{"formula": "SrTi₃O₇", "sg": "Cm", "xc": "r²SCAN", "shear elastic modulus [GPa]": 74, "elastic modulus (E) [GPa]": 192}
{"formula": "Nb₁₆Co₁₆GaGe₁₅", "sg": "P-42m", "xc": "PBEsol", "shear elastic modulus [GPa]": 100, "elastic modulus (E) [GPa]": 256}